Computed values

CaInSeS (R3m, No. 160) / DFT-r2SCAN (remark: without LO-TO splitting) / top zone-centre optical mode 222 1/cm
BeCdGeS3O (P1), +2% biaxial strain in the (010) plane, other dimensions held / DFT-PBEsol (remark: without LO-TO splitting) / top zone-centre optical mode 769 1/cm
NbAlW$_{10}$ (P-1, No. 2) / DFT-PBEsol (remark: without LO-TO splitting) / top zone-centre optical mode 318 1/cm
CdAgGaSe$_2$S (P1, No. 1) / PET-OMat-S (machine-learned potential) (remark: without LO-TO splitting) / top zone-centre optical mode 338 1/cm
HgMn$_3$S$_2$Te$_2$ (R3m, No. 160) / PET-OMat-S (machine-learned potential) (remark: not the ground state; without LO-TO splitting) / top zone-centre optical mode 297 1/cm
Al4TeSe2S (Pm) / rVV10 (remark: without LO-TO splitting) / top zone-centre optical mode 441 1/cm
In$_3$AlSb$_4$ (Amm2, No. 38) / DFT-r2SCAN (remark: without LO-TO splitting) / top zone-centre optical mode 295 1/cm
TaW$_4$Ti (Cmm2, No. 35) / MACE-MPA-0 (machine-learned potential) (remark: without LO-TO splitting) / top zone-centre optical mode 196 1/cm